crystal	functional	remark	height above the topmost atom of the clean surface at the saddle point of the lowest-barrier hop [Å]	QTAIM (Bader) charge at the saddle point of the lowest-barrier hop [e]	Hirshfeld spin moment (absolute value) of the diffusing adatom at the top of the lowest hopping barrier [μ_B]
single molybdenum adatom on molybdenum (110) with bismuth on a quarter of the top-layer lattice sites	r2SCAN+rVV10	the added element's arrangement is assumed	1.14	0.20	1.87